Simulation summary

Formula; Symmetry; Theory; Intraband plasma energy ħω_p [eV]
tetragonal KNa4Au; P4/mmm, no. 123; r2SCAN, from the optical spectrum; 4.19